DFT results

crystal  symmetry  theory  result
RuIr2Ga4  I4/mmm  DFT (r2SCAN)  average Bader charge of Ru -0.62 e; average Bader charge of Ir -1.06 e; average Bader charge of Ga 0.69 e
NaOsO2F2  #14  DFT (r2SCAN)  Néel temperature T_N 490 K; T_MF 1110 K; paramagnetic Curie–Weiss temperature -842 K; energy width of the spin-wave spectrum 376 meV; maximum spin-wave velocity 110 km/s
Ti4AuAlN2  #187  DFT (r2SCAN)  number of electrons in occupied 3d states per Ti atom 2.7; E_F-referenced center of mass of the occupied Ti 3d partial DOS -2.51 eV; number of electrons in occupied 5d states per Au atom 9.6; E_F-referenced center of mass of the occupied Au 5d partial DOS -4.97 eV; number of electrons in occupied 3p states per Al atom 2.4; E_F-referenced center of mass of the occupied Al 3p partial DOS -2.87 eV
Na2In(CO3)(PO4)  #11  DFT (r2SCAN)  second-order elastic constant C11 63.6 GPa; second-order elastic constant C12 29.0 GPa; second-order elastic constant C13 25.1 GPa; second-order elastic constant C22 160 GPa; second-order elastic constant C23 30.5 GPa; second-order elastic constant C33 81.8 GPa